Computed values

Within r2SCAN+rVV10, Ga-doped monoclinic ZrO$_{2}$ (P21/c) with Ga on 6.25% of cation sites and charge-compensating vacancies on 1.56% of O sites (in-plane lattice fixed to the polar phase's (001) plane at -3% biaxial strain, most stable orientation of this phase, one Zr$_{30}$Ga$_{2}$O$_{63}$ special quasirandom structure) is found to have a mean q$_{B}$(O) of -1.33 e.